Simulation summary

crystal, system, functional, remark, result
aqueous-phase hydrolysis of the Si-O linkage by H3O⁺ in the Si(OH)2F-OSiH3 cluster representing SiO2, "no further explicit waters, etchant at 1 mol/L, associative path", ωB97M-V/SMD//B3LYP-D4, "this method missed its lab check; with so few waters the separated reactants lie too high, so the etchant seems too reactive", "Gibbs energy barrier at 25 °C (largest rise from the reactants or any minimum reached first) 82.8 kJ/mol; log10 of the Eyring rate per bond in s⁻¹ (25 °C, 1 mol/L of etchant) -1.7; log10 of the second-order Eyring rate constant per bond in L mol⁻¹ s⁻¹ (25 °C, dilute limit) -1.7"
otherwise hydrogen-terminated Si(110) surface, "band of the rock of AsH2 bonded to Si (mixed with the bend of SiH bonded to three Si; one mode per cell) at the reacting site after the step AsH3(g) → AsH2* + H* (at two bonded surface atoms (bare Si and bare Si)), 1.3 nm² cell", DFT (PBEsol), the product may have lower forms, harmonic wavenumber 597 cm-1
gas-phase dissociative ionization e⁻ + TeMeCl → TeMe⁺ + Cl + 2 e⁻, -, CCSD(T)//ωB97X-D3(BJ), not checked against measurements, thermochemical threshold energy at 0 K 10.92 eV
"monoclinic (P21/c) ZrO2 with Gd on 6.25% of the cation sites, Si on 3.12% of the cation sites and compensating vacancies on 1.56% of the O sites", "stress-free, one quasi-random Zr29Gd2SiO63 cell", DFT (PBEsol), not checked against measurements, energy relative to the polar Pca21 phase -36.7 meV per formula unit